* Cs2Al[B(OH)4](OH)4 in P-4, gap: G0W0: the Bethe-Salpeter equation (on r2SCAN's bands) lowest singlet exciton binding energy from the Bethe–Salpeter equation 1.072 eV, energy separation from S1 to the first bright excitonic state 0.000 meV, energy difference ΔE between the first non-dark singlet state and the lowest singlet state 0.000 meV, total oscillator strength of the first bright excitonic transition 0.27 per nm³, oscillator strength of the first bright exciton along its strongest polarization direction 0.4 per nm³, energy of the lowest singlet exciton relative to the lowest triplet 132.7 meV
* β-boron oxide in Cmc21, gap: G0W0: the Bethe-Salpeter equation (on r2SCAN's bands) lowest singlet exciton binding energy from the Bethe–Salpeter equation 1.327 eV, energy difference ΔE between the first non-dark singlet state and the lowest singlet state 20 meV, energy of the lowest singlet exciton relative to the lowest triplet 316.8 meV